Simulation summary

Au<sub>5</sub>Lu [F-43m] by SevenNet-0 (machine-learned potential) → formation energy -0.4 eV per atom
CdAgCuSiTe<sub>4</sub> [I-4] by GGA-PBEsol → formation energy -0.1 eV per atom